DFT results

compound; system; functional; remark; Fermi-referenced Ir 4f7/2 XPS binding energy calibrated to a single measured peak [eV]; Ir 4f7/2 core-level shift with respect to the substrate line [eV]; initial-state Ir 4f7/2 chemical shift referenced to the substrate signal [eV]; core-hole screening contribution to the Ir 4f7/2 BE shift relative to the substrate signal [eV]
Ir(111), with a quarter layer of O in fcc hollows (2×2); "surface Ir atom (bonded to 9 Ir, and to F of the adsorbate; 1.2 Å below the adsorbate-free surface's top heavy atom; one of 2 alike) beside intact adsorbed MoF6, coverage 0.98 per nm²"; r2SCAN ΔSCF on r2SCAN+rVV10 geometries; "its lab check passed, but had no case like this; partly dissociated, with a bond stretched by over 18%; a bond of the surface opens"; 60.65; -0.15; -0.17; 0.02